DFT-r2SCAN predicts that InAuMgCa in C2/m, no. 12 has a nearest-neighbour bond length d(Mg–Au) of 2.72 Å, a nearest-neighbour bond length d(Au–In) of 2.87 Å and a nearest-neighbour bond length d(Ca–Au) of 3.03 Å.
DFT-r2SCAN predicts that Zn11NiY in C2/m, no. 12 has a nearest-neighbour bond length d(Ni–Zn) of 2.49 Å, a nearest-neighbour Zn–Zn distance of 2.50 Å and a nearest-neighbour bond length d(Y–Zn) of 3.08 Å.
r2SCAN+rVV10 gives C5H13ClN2O2 in P21 a nearest-neighbour bond length d(H–N) of 1.03 Å, a nearest-neighbour bond length d(C–H) of 1.09 Å, a nearest-neighbour bond length d(C–O) of 1.25 Å and a nearest-neighbour bond length d(H–Cl) of 2.15 Å.
r2SCAN+U predicts that InMnFrF6 in Imma, no. 74 has a nearest-neighbour bond length d(In–F) of 2.06 Å, a nearest-neighbour bond length d(Mn–F) of 2.06 Å and a nearest-neighbour bond length d(Fr–F) of 3.16 Å.